formula & symmetry & case & theory & remark & log₁₀[D(100 °C)/(m² s⁻¹)] & log₁₀[D(400 °C)/(m² s⁻¹)] & log₁₀[D(800 °C)/(m² s⁻¹)] & effective activation energy of diffusivity, −k$_B$ d(ln D)/d(1/T), at 400 °C [eV] & common logarithm of the diffusion frequency factor D₀ in m²/s at 400 °C \\
\hline
hexagonal Re & P6$_3$/mmc & $\mathrm{O_{i}}$ diffusion, in the slowest direction, within the (001) plane & r2SCAN+rVV10 + harmonic transition-state theory on rescaled r2SCAN geometries and vibrations & the same calculation in r2SCAN missed its lab check on diffusivities; reaching this path from the most stable site may cost more & -26.6 & -17.5 & -13.2 & 1.52 & -6.1 \\
tetragonal Ta & P4$_2$/mnm & $\mathrm{He_{i}}$ diffusion, in the fastest direction, nearly isotropic & r2SCAN + harmonic transition-state theory & not checked against measurements & -12.8 & -9.9 & -8.6 & 0.49 & -6.2 \\